Calculated properties

| compound | case | theory | remark | C_Q (e²qQ/h) of ¹¹⁵In [MHz] | asymmetry parameter of the nuclear quadrupole interaction |
|---|---|---|---|---|---|
| amorphous oxide with a metal composition of In:Ga:Zn = 4:2:3 | In atom (with a share of the trapped electrons; neighbours O at 2.13, 2.23, 2.25 and 2.27 Å; nearest metal Zn at 2.78 Å; 1.54 Å from the defect) at an O vacancy with one H 2.2 Å away (charge -1; as H on metal; the missing O was bonded to 2 In and 2 Ga; the metals nearest to the vacant site are In at 1.5 Å, Zn at 1.7 Å, In at 2.3 Å, Ga at 2.8 Å and Ga at 3.7 Å) | r²SCAN | such values missed their lab check, which had only other elements; a learned potential made the glass; metals trap two of the electrons, and in HSE06 such forms are almost never as stable as charge +1 | 243 | 0.15 |